Relaxed structures from a DFT study of these cases:
- TiBr4 adsorbed on a full inhibitor layer of aniline (bound by aniline → C6H6N* + ½ H2; 1.9 per nm²) on bare Ru(0001)
- the reaction TiBr4 → TiBr3* + Br* at a full inhibitor layer of aniline (bound by aniline → C6H6N* + ½ H2; 1.9 per nm²) on bare Ru(0001)
- TiBr4 adsorbed on a full inhibitor layer of aniline (bound by aniline → C6H6N* + ½ H2; 1.9 per nm²), less one molecule per cell, on bare Ru(0001)
- the reaction TiBr4 → TiBr3* + Br* at a full inhibitor layer of aniline (bound by aniline → C6H6N* + ½ H2; 1.9 per nm²), less one molecule per cell, on bare Ru(0001)

They can include metastable forms and reference structures, such as a clean host or a free molecule. Learned potentials proposed many of the starting structures, and made any amorphous part.

A slab (Br4C18H18N3Ru100Ti), relaxed in r2SCAN+rVV10 with the first 50 atoms held:
144
Lattice="13.485 0 0 -6.7425 11.6784 0 0 0 25" pbc="T T F"
Ru 0 1.557 6
Ru 2.697 1.557 6
Ru 5.394 1.557 6
Ru 8.091 1.557 6
Ru 10.788 1.557 6
Ru -1.349 3.893 6
Ru 1.348 3.893 6
Ru 4.045 3.893 6
Ru 6.742 3.893 6
Ru 9.439 3.893 6
Ru -2.697 6.229 6
Ru 0 6.229 6
Ru 2.697 6.229 6
Ru 5.394 6.229 6
Ru 8.091 6.229 6
Ru -4.046 8.564 6
Ru -1.349 8.564 6
Ru 1.348 8.564 6
Ru 4.045 8.564 6
Ru 6.742 8.564 6
Ru -5.394 10.9 6
Ru -2.697 10.9 6
Ru 0 10.9 6
Ru 2.697 10.9 6
Ru 5.394 10.9 6
Ru 1.348 0.779 8.126
Ru 4.045 0.779 8.126
Ru 6.742 0.779 8.126
Ru 9.439 0.779 8.126
Ru 12.136 0.779 8.126
Ru 0 3.114 8.126
Ru 2.697 3.114 8.126
Ru 5.394 3.114 8.126
Ru 8.091 3.114 8.126
Ru 10.788 3.114 8.126
Ru -1.349 5.45 8.126
Ru 1.348 5.45 8.126
Ru 4.045 5.45 8.126
Ru 6.742 5.45 8.126
Ru 9.439 5.45 8.126
Ru -2.697 7.786 8.126
Ru 0 7.786 8.126
Ru 2.697 7.786 8.126
Ru 5.394 7.786 8.126
Ru 8.091 7.786 8.126
Ru -4.046 10.121 8.126
Ru -1.349 10.121 8.126
Ru 1.348 10.121 8.126
Ru 4.045 10.121 8.126
Ru 6.742 10.121 8.126
Ru 2.694 1.558 10.238
Ru -1.348 3.894 10.226
Ru 1.351 3.9 10.244
Ru 4.056 3.888 10.249
Ru 9.435 3.895 10.243
Ru 5.395 6.225 10.224
Ru -1.346 8.559 10.242
Ru 6.748 8.561 10.244
Ru -5.389 10.901 10.249
Ru -2.695 10.905 10.222
Ru 5.4 1.546 10.275
Ru -0.002 1.551 10.259
Ru 8.097 1.56 10.271
Ru 10.797 1.559 10.256
Ru 6.743 3.878 10.253
Ru -2.705 6.23 10.26
Ru 0.005 6.214 10.266
Ru 2.7 6.231 10.262
Ru 8.081 6.229 10.274
Ru -4.045 8.559 10.259
Ru 1.349 8.565 10.255
Ru 4.042 8.568 10.255
Ru 0.008 10.909 10.254
Ru 2.7 10.914 10.253
Ru 5.4 10.899 10.255
Ru 12.189 0.738 12.293
Ru 1.355 0.767 12.298
Ru 4.032 0.814 12.333
Ru 9.451 0.766 12.326
Ru 0.042 3.081 12.333
Ru 2.71 3.118 12.269
Ru 5.413 3.108 12.303
Ru 8.099 3.107 12.288
Ru 10.787 3.118 12.322
Ru 4.05 5.43 12.327
Ru 6.769 5.401 12.334
Ru 9.442 5.446 12.293
Ru -1.361 5.49 12.328
Ru -2.697 7.782 12.288
Ru 0.023 7.804 12.277
Ru 2.664 7.822 12.296
Ru 5.388 7.819 12.309
Ru 8.096 7.782 12.348
Ru -4.053 10.098 12.339
Ru -1.332 10.089 12.303
Ru 1.393 10.068 12.282
Ru 4.043 10.14 12.294
Ru 6.727 10.153 12.28
Ru 6.766 0.806 12.367
Ru 1.369 5.473 12.355
C 2.811 0.145 14.414
C -1.036 2.55 14.416
C -2.422 4.586 14.447
C 0.056 4.784 14.445
C 4.273 6.955 14.411
C 6.758 6.99 14.435
C 5.499 7.706 14.443
C -3.007 9.543 14.409
C -1.658 10.074 14.441
H 0.452 11.201 14.434
C -1.488 11.499 14.431
C 4.129 0.714 14.463
C 11.15 3.161 14.452
C 0.156 3.335 14.464
C 5.513 4.836 14.458
C -1.251 5.41 14.483
N 1.21 5.497 14.488
C 4.26 5.525 14.483
C 6.754 5.543 14.485
N 7.921 7.7 14.476
C -4.137 10.404 14.488
N 6.557 0.322 14.584
H 1.977 0.784 14.709
H 12.51 1.5 14.704
H 10.112 5.027 14.748
H 1.01 6.47 14.727
H 3.356 7.481 14.684
H -3.141 8.509 14.723
Br 9.657 0.018 14.785
H 5.53 3.785 14.753
H 8.675 7.075 14.764
H -5.077 10.005 14.848
H 4.268 1.7 14.884
H 10.333 2.595 14.871
H 1.071 2.929 14.882
H 3.368 5.039 14.859
H 7.625 5.046 14.896
H -1.315 6.411 14.9
H 5.5 8.706 14.862
H -0.885 9.486 14.926
Ti 7.41 0.966 16.279
Br 8.491 3.083 16.558
Br 5.391 1.613 17.376
Br 1.251 10.848 17.709

A slab (Br4C18H18N3Ru100Ti), relaxed in r2SCAN+rVV10 with the first 50 atoms held:
144
Lattice="13.485 0 0 -6.7425 11.6784 0 0 0 25" pbc="T T F"
Ru 0 1.557 6
Ru 2.697 1.557 6
Ru 5.394 1.557 6
Ru 8.091 1.557 6
Ru 10.788 1.557 6
Ru -1.349 3.893 6
Ru 1.348 3.893 6
Ru 4.045 3.893 6
Ru 6.742 3.893 6
Ru 9.439 3.893 6
Ru -2.697 6.229 6
Ru 0 6.229 6
Ru 2.697 6.229 6
Ru 5.394 6.229 6
Ru 8.091 6.229 6
Ru -4.046 8.564 6
Ru -1.349 8.564 6
Ru 1.348 8.564 6
Ru 4.045 8.564 6
Ru 6.742 8.564 6
Ru -5.394 10.9 6
Ru -2.697 10.9 6
Ru 0 10.9 6
Ru 2.697 10.9 6
Ru 5.394 10.9 6
Ru 1.348 0.779 8.126
Ru 4.045 0.779 8.126
Ru 6.742 0.779 8.126
Ru 9.439 0.779 8.126
Ru 12.136 0.779 8.126
Ru 0 3.114 8.126
Ru 2.697 3.114 8.126
Ru 5.394 3.114 8.126
Ru 8.091 3.114 8.126
Ru 10.788 3.114 8.126
Ru -1.349 5.45 8.126
Ru 1.348 5.45 8.126
Ru 4.045 5.45 8.126
Ru 6.742 5.45 8.126
Ru 9.439 5.45 8.126
Ru -2.697 7.786 8.126
Ru 0 7.786 8.126
Ru 2.697 7.786 8.126
Ru 5.394 7.786 8.126
Ru 8.091 7.786 8.126
Ru -4.046 10.121 8.126
Ru -1.349 10.121 8.126
Ru 1.348 10.121 8.126
Ru 4.045 10.121 8.126
Ru 6.742 10.121 8.126
Ru 2.691 1.556 10.24
Ru 10.803 1.565 10.218
Ru -1.345 3.896 10.239
Ru 1.351 3.902 10.238
Ru 5.406 6.221 10.226
Ru -1.359 8.556 10.24
Ru 1.348 8.556 10.226
Ru 4.04 8.556 10.248
Ru 6.749 8.555 10.239
Ru -5.394 10.904 10.233
Ru -2.699 10.91 10.224
Ru -0.006 10.91 10.246
Ru 2.703 10.917 10.223
Ru 5.399 10.9 10.247
Ru 8.106 1.549 10.297
Ru 0.002 1.556 10.272
Ru 5.401 1.553 10.269
Ru 4.064 3.889 10.254
Ru 6.752 3.874 10.278
Ru 9.439 3.884 10.265
Ru -2.705 6.217 10.269
Ru -0.004 6.214 10.271
Ru 2.702 6.228 10.266
Ru 8.088 6.22 10.272
Ru -4.045 8.558 10.256
Ru 12.169 0.733 12.298
Ru 1.376 0.753 12.283
Ru 9.439 0.774 12.316
Ru 0.052 3.075 12.347
Ru 2.721 3.137 12.26
Ru 5.401 3.12 12.299
Ru 4.065 5.442 12.319
Ru -1.352 5.474 12.346
Ru 1.382 5.469 12.343
Ru 9.453 5.456 12.296
Ru -2.708 7.762 12.28
Ru 0.004 7.816 12.283
Ru 2.67 7.813 12.283
Ru 5.388 7.826 12.291
Ru 8.098 7.802 12.334
Ru -4.043 10.103 12.345
Ru -1.393 10.095 12.279
Ru 1.367 10.106 12.269
Ru 6.756 10.14 12.262
Ru 4.068 10.151 12.263
Ru 6.738 0.724 12.386
Ru 4.014 0.847 12.375
Ru 8.109 3.104 12.397
Ru 10.825 3.104 12.354
Ru 6.765 5.422 12.35
C 2.801 0.46 14.419
C 0.189 4.798 14.446
C 5.631 4.918 14.443
C 4.284 6.957 14.446
C 6.743 7.148 14.414
C 5.454 7.786 14.435
C -3.26 9.764 14.449
C -1.865 10.158 14.411
C -1.546 11.568 14.438
N 6.541 0.201 14.507
C 4.175 0.89 14.512
C -0.78 2.526 14.459
C 11.37 3.076 14.485
C 0.355 3.365 14.467
C -2.271 4.497 14.486
C -1.141 5.376 14.496
N 1.329 5.52 14.48
C 4.342 5.536 14.482
C 6.817 5.71 14.477
N 7.878 7.899 14.458
Br 1.262 8.78 14.466
C -4.291 10.735 14.473
Ti 8.459 0.712 14.594
Br 4.217 11.271 14.575
H 5.706 3.873 14.739
H 1.118 6.48 14.734
H 0.212 10.938 14.656
H 2.045 1.167 14.751
H -0.653 1.5 14.779
H 1.313 3.022 14.843
H 10.253 4.895 14.803
H 8.646 7.302 14.767
H 3.359 7.42 14.757
H -3.484 8.778 14.834
H 5.397 8.786 14.848
H -5.27 10.448 14.837
H 4.425 1.856 14.936
H 3.482 5.004 14.87
H 7.731 5.321 14.898
H -1.244 6.376 14.907
H -1.167 9.507 14.925
H 10.622 2.487 14.994
Br 8.154 3.031 15.093
Br 1.892 11.616 16.961

A slab (Br4C18H18N3Ru100Ti), relaxed in r2SCAN+rVV10 with the first 50 atoms held:
144
Lattice="13.485 0 0 -6.7425 11.6784 0 0 0 25" pbc="T T F"
Ru 0 1.557 6
Ru 2.697 1.557 6
Ru 5.394 1.557 6
Ru 8.091 1.557 6
Ru 10.788 1.557 6
Ru -1.349 3.893 6
Ru 1.348 3.893 6
Ru 4.045 3.893 6
Ru 6.742 3.893 6
Ru 9.439 3.893 6
Ru -2.697 6.229 6
Ru 0 6.229 6
Ru 2.697 6.229 6
Ru 5.394 6.229 6
Ru 8.091 6.229 6
Ru -4.046 8.564 6
Ru -1.349 8.564 6
Ru 1.348 8.564 6
Ru 4.045 8.564 6
Ru 6.742 8.564 6
Ru -5.394 10.9 6
Ru -2.697 10.9 6
Ru 0 10.9 6
Ru 2.697 10.9 6
Ru 5.394 10.9 6
Ru 1.348 0.779 8.126
Ru 4.045 0.779 8.126
Ru 6.742 0.779 8.126
Ru 9.439 0.779 8.126
Ru 12.136 0.779 8.126
Ru 0 3.114 8.126
Ru 2.697 3.114 8.126
Ru 5.394 3.114 8.126
Ru 8.091 3.114 8.126
Ru 10.788 3.114 8.126
Ru -1.349 5.45 8.126
Ru 1.348 5.45 8.126
Ru 4.045 5.45 8.126
Ru 6.742 5.45 8.126
Ru 9.439 5.45 8.126
Ru -2.697 7.786 8.126
Ru 0 7.786 8.126
Ru 2.697 7.786 8.126
Ru 5.394 7.786 8.126
Ru 8.091 7.786 8.126
Ru -4.046 10.121 8.126
Ru -1.349 10.121 8.126
Ru 1.348 10.121 8.126
Ru 4.045 10.121 8.126
Ru 6.742 10.121 8.126
Ru 2.694 1.56 10.234
Ru -1.347 3.892 10.233
Ru 1.356 3.9 10.239
Ru 5.397 6.223 10.224
Ru -1.351 8.559 10.239
Ru 1.347 8.564 10.243
Ru 6.747 8.563 10.237
Ru -5.387 10.902 10.245
Ru -2.697 10.908 10.228
Ru 0.004 10.907 10.25
Ru 2.703 10.915 10.243
Ru 5.402 1.546 10.28
Ru 0.003 1.553 10.259
Ru 8.093 1.56 10.283
Ru 10.793 1.569 10.251
Ru 4.058 3.883 10.255
Ru 6.744 3.881 10.269
Ru 9.435 3.893 10.257
Ru -2.708 6.224 10.265
Ru 0.003 6.212 10.261
Ru 2.701 6.229 10.259
Ru 8.081 6.223 10.278
Ru -4.046 8.559 10.256
Ru 4.038 8.568 10.251
Ru 5.403 10.899 10.254
Ru 1.368 0.765 12.286
Ru 6.769 0.757 12.346
Ru 9.46 0.755 12.295
Ru 12.193 0.759 12.279
Ru 2.718 3.121 12.272
Ru 5.394 3.104 12.302
Ru 10.818 3.125 12.34
Ru 4.049 5.433 12.329
Ru 6.75 5.434 12.338
Ru -1.352 5.482 12.319
Ru 1.371 5.489 12.348
Ru 9.444 5.462 12.299
Ru -2.706 7.771 12.285
Ru 0.015 7.807 12.268
Ru 2.667 7.819 12.291
Ru 5.376 7.84 12.296
Ru 8.083 7.8 12.34
Ru -4.045 10.096 12.343
Ru -1.344 10.082 12.312
Ru 1.384 10.065 12.266
Ru 4.032 10.147 12.293
Ru 6.739 10.158 12.276
Ru 4.03 0.813 12.36
Ru 0.047 3.072 12.359
Ru 8.098 3.094 12.356
C 2.892 0.218 14.446
C -0.809 2.538 14.441
C 0.1 4.849 14.446
C 4.187 7.093 14.378
C 6.66 7.158 14.416
C 5.402 7.862 14.429
C -3.14 9.53 14.413
C -1.748 9.934 14.448
H 0.465 10.877 14.438
C -1.451 11.329 14.447
C 4.256 0.654 14.489
C 11.328 3.054 14.475
C 0.313 3.413 14.475
C -2.355 4.464 14.47
C 5.441 4.985 14.479
C -1.248 5.377 14.474
N 1.199 5.638 14.481
C 4.189 5.662 14.483
C 6.67 5.714 14.475
N 7.834 7.85 14.46
C -4.185 10.496 14.485
N 6.625 0.032 14.623
H 3.258 7.613 14.636
H 0.932 6.605 14.674
H -3.366 8.522 14.744
Br 3.094 11.487 14.668
H 2.128 0.922 14.769
H -0.669 1.503 14.751
H 5.469 3.944 14.795
H 10.16 4.843 14.784
H 8.565 7.211 14.775
H 5.386 8.874 14.821
H -5.157 10.184 14.845
H 4.501 1.612 14.928
H 10.577 2.419 14.916
H 1.272 3.086 14.862
H 3.295 5.18 14.857
H 7.543 5.278 14.939
H -1.386 6.369 14.895
H -1.03 9.27 14.921
Br 8.167 2.985 15.005
Ti 7.571 0.885 16.089
Br 5.802 1.841 17.376
Br 1.68 11.083 17.762

A slab (Br4C18H18N3Ru100Ti), relaxed in r2SCAN+rVV10 with the first 50 atoms held:
144
Lattice="13.485 0 0 -6.7425 11.6784 0 0 0 25" pbc="T T F"
Ru 0 1.557 6
Ru 2.697 1.557 6
Ru 5.394 1.557 6
Ru 8.091 1.557 6
Ru 10.788 1.557 6
Ru -1.349 3.893 6
Ru 1.348 3.893 6
Ru 4.045 3.893 6
Ru 6.742 3.893 6
Ru 9.439 3.893 6
Ru -2.697 6.229 6
Ru 0 6.229 6
Ru 2.697 6.229 6
Ru 5.394 6.229 6
Ru 8.091 6.229 6
Ru -4.046 8.564 6
Ru -1.349 8.564 6
Ru 1.348 8.564 6
Ru 4.045 8.564 6
Ru 6.742 8.564 6
Ru -5.394 10.9 6
Ru -2.697 10.9 6
Ru 0 10.9 6
Ru 2.697 10.9 6
Ru 5.394 10.9 6
Ru 1.348 0.779 8.126
Ru 4.045 0.779 8.126
Ru 6.742 0.779 8.126
Ru 9.439 0.779 8.126
Ru 12.136 0.779 8.126
Ru 0 3.114 8.126
Ru 2.697 3.114 8.126
Ru 5.394 3.114 8.126
Ru 8.091 3.114 8.126
Ru 10.788 3.114 8.126
Ru -1.349 5.45 8.126
Ru 1.348 5.45 8.126
Ru 4.045 5.45 8.126
Ru 6.742 5.45 8.126
Ru 9.439 5.45 8.126
Ru -2.697 7.786 8.126
Ru 0 7.786 8.126
Ru 2.697 7.786 8.126
Ru 5.394 7.786 8.126
Ru 8.091 7.786 8.126
Ru -4.046 10.121 8.126
Ru -1.349 10.121 8.126
Ru 1.348 10.121 8.126
Ru 4.045 10.121 8.126
Ru 6.742 10.121 8.126
Ru -0.006 1.551 10.247
Ru 2.69 1.562 10.249
Ru 8.099 1.554 10.244
Ru -1.351 3.895 10.224
Ru 1.345 3.904 10.248
Ru 4.053 3.89 10.244
Ru 6.742 3.887 10.246
Ru 5.4 6.228 10.225
Ru -1.343 8.56 10.241
Ru 4.045 8.565 10.242
Ru -5.39 10.904 10.25
Ru -2.686 10.904 10.227
Ru 5.399 1.548 10.257
Ru 10.801 1.556 10.262
Ru 9.44 3.905 10.253
Ru -2.707 6.231 10.265
Ru 0.003 6.217 10.267
Ru 2.693 6.23 10.258
Ru 8.087 6.236 10.281
Ru -4.046 8.564 10.268
Ru 1.347 8.565 10.258
Ru 6.749 8.567 10.264
Ru 0 10.907 10.254
Ru 2.701 10.903 10.262
Ru 5.394 10.9 10.257
Ru 1.362 0.796 12.278
Ru 4.037 0.834 12.334
Ru 6.787 0.81 12.343
Ru 9.449 0.754 12.285
Ru 12.118 0.753 12.3
Ru 0.031 3.086 12.315
Ru 2.703 3.118 12.267
Ru 5.404 3.121 12.292
Ru 8.119 3.093 12.268
Ru 10.772 3.108 12.344
Ru 4.034 5.445 12.33
Ru 6.782 5.398 12.348
Ru -1.365 5.492 12.339
Ru 9.454 5.463 12.307
Ru -2.677 7.791 12.29
Ru 0.037 7.798 12.278
Ru 2.661 7.823 12.296
Ru 5.378 7.791 12.286
Ru -4.015 10.133 12.29
Ru 1.397 10.107 12.29
Ru 4.02 10.149 12.295
Ru 6.731 10.157 12.325
Ru 1.357 5.461 12.358
Ru 8.101 7.809 12.372
Ru -1.299 10.072 12.378
C -1.249 2.563 14.428
C 0.003 3.269 14.447
C 5.621 4.62 14.398
C -0.002 4.721 14.443
C 4.164 6.6 14.413
C 6.631 6.89 14.435
C 5.314 7.479 14.403
C -2.311 9.587 14.428
C -3.6 10.23 14.392
C -3.662 11.661 14.411
C 5.567 0.125 14.453
C 4.269 0.776 14.468
N 6.678 0.911 14.481
C 10.98 3.249 14.497
C -2.495 4.681 14.458
C 4.3 5.187 14.478
C -1.268 5.423 14.494
N 1.192 5.373 14.486
C 6.784 5.459 14.489
C -1.112 10.353 14.519
N 7.77 7.689 14.603
H 2.142 0.439 14.723
H 12.248 1.514 14.722
H 5.758 3.573 14.682
H 3.218 7.036 14.726
H -2.288 8.545 14.744
H -4.463 9.666 14.727
H 7.491 0.368 14.77
H 10.087 5.208 14.766
H 1.036 6.344 14.758
H 8.564 7.067 14.755
H 4.225 1.768 14.905
H 10.125 2.737 14.926
H 0.872 2.79 14.887
H 3.47 4.599 14.85
H 7.69 5.057 14.933
H -1.275 6.423 14.917
H 5.183 8.451 14.854
H -0.205 9.906 14.914
Br 6.51 10.573 14.879
Ti 7.796 8.853 16.412
Br -3.747 7.469 16.969
Br 6.084 7.923 17.719
Br -4.947 10.752 17.668

A slab (Br4C18H18N3Ru100Ti), relaxed in r2SCAN+rVV10 with the first 50 atoms held:
144
Lattice="13.485 0 0 -6.7425 11.6784 0 0 0 25" pbc="T T F"
Ru 0 1.557 6
Ru 2.697 1.557 6
Ru 5.394 1.557 6
Ru 8.091 1.557 6
Ru 10.788 1.557 6
Ru -1.349 3.893 6
Ru 1.348 3.893 6
Ru 4.045 3.893 6
Ru 6.742 3.893 6
Ru 9.439 3.893 6
Ru -2.697 6.229 6
Ru 0 6.229 6
Ru 2.697 6.229 6
Ru 5.394 6.229 6
Ru 8.091 6.229 6
Ru -4.046 8.564 6
Ru -1.349 8.564 6
Ru 1.348 8.564 6
Ru 4.045 8.564 6
Ru 6.742 8.564 6
Ru -5.394 10.9 6
Ru -2.697 10.9 6
Ru 0 10.9 6
Ru 2.697 10.9 6
Ru 5.394 10.9 6
Ru 1.348 0.779 8.126
Ru 4.045 0.779 8.126
Ru 6.742 0.779 8.126
Ru 9.439 0.779 8.126
Ru 12.136 0.779 8.126
Ru 0 3.114 8.126
Ru 2.697 3.114 8.126
Ru 5.394 3.114 8.126
Ru 8.091 3.114 8.126
Ru 10.788 3.114 8.126
Ru -1.349 5.45 8.126
Ru 1.348 5.45 8.126
Ru 4.045 5.45 8.126
Ru 6.742 5.45 8.126
Ru 9.439 5.45 8.126
Ru -2.697 7.786 8.126
Ru 0 7.786 8.126
Ru 2.697 7.786 8.126
Ru 5.394 7.786 8.126
Ru 8.091 7.786 8.126
Ru -4.046 10.121 8.126
Ru -1.349 10.121 8.126
Ru 1.348 10.121 8.126
Ru 4.045 10.121 8.126
Ru 6.742 10.121 8.126
Ru 2.688 1.562 10.247
Ru 10.792 1.573 10.223
Ru -1.342 3.896 10.241
Ru 1.356 3.907 10.237
Ru 4.057 3.89 10.25
Ru 5.399 6.225 10.221
Ru -1.354 8.56 10.237
Ru 1.344 8.563 10.231
Ru 4.038 8.571 10.245
Ru 6.754 8.554 10.245
Ru -5.38 10.906 10.24
Ru -2.699 10.903 10.22
Ru 5.395 10.904 10.236
Ru 8.1 1.55 10.264
Ru 0.005 1.565 10.251
Ru 5.395 1.554 10.264
Ru 6.748 3.877 10.26
Ru 9.446 3.892 10.251
Ru -2.709 6.226 10.268
Ru -0.003 6.215 10.265
Ru 2.698 6.234 10.261
Ru 8.084 6.226 10.276
Ru -4.048 8.56 10.263
Ru 0.002 10.906 10.264
Ru 2.698 10.915 10.257
Ru 1.373 0.791 12.281
Ru 4.017 0.828 12.336
Ru 9.443 0.771 12.334
Ru 12.141 0.755 12.278
Ru 2.714 3.13 12.267
Ru 5.389 3.123 12.291
Ru 10.833 3.107 12.348
Ru 4.046 5.444 12.322
Ru 6.762 5.402 12.335
Ru -1.362 5.491 12.332
Ru 1.369 5.508 12.343
Ru 9.449 5.458 12.292
Ru -2.705 7.776 12.293
Ru -0.009 7.799 12.258
Ru 2.678 7.804 12.267
Ru 5.381 7.8 12.287
Ru -4.06 10.106 12.332
Ru -1.353 10.097 12.29
Ru 6.738 10.139 12.261
Ru 4.087 10.156 12.296
Ru 6.735 0.772 12.357
Ru 0.052 3.08 12.371
Ru 8.127 3.094 12.351
Ru 8.086 7.786 12.353
Ru 1.372 10.094 12.35
C 2.744 0.079 14.424
C 5.606 4.744 14.406
C 0.169 5.004 14.447
C 4.226 6.758 14.42
C 6.702 6.983 14.418
C 5.396 7.598 14.419
C -2.92 9.553 14.398
C -1.605 10.156 14.42
Br 5.584 10.924 14.395
C -1.524 11.591 14.422
Ti 8.494 0.253 14.535
N 6.442 0.564 14.508
C 4.026 0.724 14.484
C -0.671 2.682 14.512
C 11.445 3.142 14.487
C 0.415 3.578 14.487
C -2.277 4.551 14.464
C 4.305 5.342 14.473
C -1.194 5.49 14.484
C 6.79 5.547 14.47
N 1.254 5.81 14.47
N 7.831 7.749 14.475
C -4.109 10.332 14.487
H 1.867 0.665 14.708
H 5.706 3.696 14.69
H 0.969 6.774 14.651
H 3.291 7.208 14.727
H -2.988 8.503 14.687
H 1.395 3.275 14.846
H 10.221 4.902 14.762
H 8.606 7.16 14.783
Br 1.701 9.357 14.78
H -5.025 9.862 14.822
H 6.284 1.506 14.857
H -0.5 1.678 14.87
H 4.103 1.717 14.918
Br 8.276 2.826 14.931
H 3.46 4.793 14.867
H 7.695 5.137 14.893
H -1.359 6.487 14.885
H 5.312 8.568 14.886
H -0.8 9.614 14.897
H 10.721 2.503 14.969
Br 9.85 0.308 16.595

A slab (Br4C12H12N2Ru100Ti), relaxed in r2SCAN+rVV10 with the first 50 atoms held:
131
Lattice="13.485 0 0 -6.7425 11.6784 0 0 0 25" pbc="T T F"
Ru 0 1.557 6
Ru 2.697 1.557 6
Ru 5.394 1.557 6
Ru 8.091 1.557 6
Ru 10.788 1.557 6
Ru -1.349 3.893 6
Ru 1.348 3.893 6
Ru 4.045 3.893 6
Ru 6.742 3.893 6
Ru 9.439 3.893 6
Ru -2.697 6.229 6
Ru 0 6.229 6
Ru 2.697 6.229 6
Ru 5.394 6.229 6
Ru 8.091 6.229 6
Ru -4.046 8.564 6
Ru -1.349 8.564 6
Ru 1.348 8.564 6
Ru 4.045 8.564 6
Ru 6.742 8.564 6
Ru -5.394 10.9 6
Ru -2.697 10.9 6
Ru 0 10.9 6
Ru 2.697 10.9 6
Ru 5.394 10.9 6
Ru 1.348 0.779 8.126
Ru 4.045 0.779 8.126
Ru 6.742 0.779 8.126
Ru 9.439 0.779 8.126
Ru 12.136 0.779 8.126
Ru 0 3.114 8.126
Ru 2.697 3.114 8.126
Ru 5.394 3.114 8.126
Ru 8.091 3.114 8.126
Ru 10.788 3.114 8.126
Ru -1.349 5.45 8.126
Ru 1.348 5.45 8.126
Ru 4.045 5.45 8.126
Ru 6.742 5.45 8.126
Ru 9.439 5.45 8.126
Ru -2.697 7.786 8.126
Ru 0 7.786 8.126
Ru 2.697 7.786 8.126
Ru 5.394 7.786 8.126
Ru 8.091 7.786 8.126
Ru -4.046 10.121 8.126
Ru -1.349 10.121 8.126
Ru 1.348 10.121 8.126
Ru 4.045 10.121 8.126
Ru 6.742 10.121 8.126
Ru 2.688 1.563 10.244
Ru 1.356 3.9 10.2
Ru 9.437 3.908 10.209
Ru 5.392 6.234 10.228
Ru -1.344 8.553 10.241
Ru 4.04 8.568 10.249
Ru -2.694 10.897 10.222
Ru 5.392 10.894 10.25
Ru 10.805 1.547 10.258
Ru -0.019 1.567 10.277
Ru 5.397 1.55 10.259
Ru 8.093 1.55 10.254
Ru -1.344 3.888 10.277
Ru 4.058 3.892 10.257
Ru 6.735 3.886 10.255
Ru -2.692 6.222 10.276
Ru 0.006 6.22 10.281
Ru 2.701 6.235 10.259
Ru 8.082 6.234 10.27
Ru -4.041 8.562 10.263
Ru 1.346 8.565 10.261
Ru 6.747 8.562 10.253
Ru -5.394 10.906 10.252
Ru -0.004 10.903 10.26
Ru 2.703 10.906 10.263
Ru 9.435 0.748 12.308
Ru 1.352 0.775 12.278
Ru 4.029 0.819 12.312
Ru 6.758 0.782 12.346
Ru 2.683 3.136 12.282
Ru 5.403 3.109 12.293
Ru 8.11 3.112 12.274
Ru 10.752 3.092 12.34
Ru 6.767 5.413 12.332
Ru 1.359 5.462 12.305
Ru 4.051 5.454 12.321
Ru 9.453 5.46 12.279
Ru -2.675 7.771 12.287
Ru 0.045 7.78 12.29
Ru 2.661 7.825 12.306
Ru 5.385 7.828 12.333
Ru 8.119 7.789 12.348
Ru -4.047 10.129 12.323
Ru -1.32 10.082 12.332
Ru 1.387 10.092 12.291
Ru 4.031 10.13 12.288
Ru 6.734 10.127 12.275
Ru 12.166 0.728 12.383
Ru 0.055 3.099 12.366
Ru -1.358 5.501 12.374
Ti -1.382 3.1 14.285
C 5.428 0.026 14.434
C 2.934 0.068 14.412
C 4.183 0.771 14.444
C 5.552 4.874 14.433
C 6.877 6.981 14.444
C 4.391 7.05 14.439
N 6.592 0.733 14.464
Br 9.382 2.445 14.515
C 6.822 5.533 14.482
C 4.322 5.615 14.469
C 5.641 7.745 14.466
N 8.055 7.659 14.481
C -2.634 9.59 14.458
C -3.866 10.315 14.481
C -1.361 10.253 14.485
Br 1.321 3.688 14.582
H 2.035 0.621 14.692
H 5.529 3.818 14.712
H 8.811 7.021 14.737
H 3.497 7.602 14.729
H -2.661 8.537 14.739
H 7.367 0.136 14.755
H 4.216 1.777 14.849
H 7.684 4.999 14.871
H 3.453 5.156 14.92
H 5.694 8.748 14.877
H -0.501 9.731 14.891
H -4.752 9.817 14.855
Br 12.455 0.673 15.01
Br -1.834 5.521 14.991
